Calculated properties

Mg<sub>16</sub>BiAs<sub>7</sub>N<sub>24</sub> (Pm) was studied in r2SCANh, where its total magnetic moment per atom equals 0.00 Bohr magnetons per atom.